Calculations on interstitial O at the asymmetric 104° grain boundary (2 -3 5)/(-1 0 -1) in MnP-type NiSi (site ranked 49 of 156 from the most stable by a learned potential, 0.79 solute atoms per nm²) with PBEsol (remark: not checked against measurements; may depend on the cell's size) yield a segregation energy relative to the most stable site in bulk NiSi (negative if bound) of -0.89 eV.